Calculated properties

## ZrTiSi2 (Pmc21)
PET-OMat-S (machine-learned potential) results
compression modulus: 140 GPa

## monoclinic Ru3Cu4Al3 (Pm, No. 6)
DFT (PBEsol) results
ΔE_f: -0.16 eV atom⁻¹